Within r2SCAN meta-GGA, a thin (110)-oriented layer of Au2AgZn (roughly 10 Å in thickness, outermost Ag sites occupied by Cu) (remark: doubtful) is found to have a density of states within about 0.2 eV of the Fermi energy of 0.213 states/eV per atom.
The point defect Cd_Bi in GeBi2Te4 (R-3m) (on 1 of 8 sublattice sites) was studied in HSE06 hybrid DFT (remark: doubtful: it includes the strain energy of another functional's geometry), where its substitutional energy equals 0.33 eV.
RbCrSe2 (R3m) was studied in r2SCAN+rVV10, where its cell volume per atom equals 24.4 Å³ per atom.
The (110) surface of Y2Nb2C3 (C2/m) (9.7 Å film) was studied in optB86b-vdW (remark: doubtful: it includes the strain energy of another functional's geometry), where its E_surf equals 2.26 J/m^2.